First-principles data

At the rev-vdW-DF2 level, As1 Co1 I1 Ni1 in P3m1, trigonal (using the CoNiPI cell parameters) shows a mean distance to the nearest neighbour of 2.335 Å and a mean distance from the As site to its 4 nearest neighbours of 2.296 Å.
At the DFT (PBEsol) level, Al1 Fe2 O6 Sc1 in R3, rhombohedral shows an energy of formation of -2.3 eV per atom.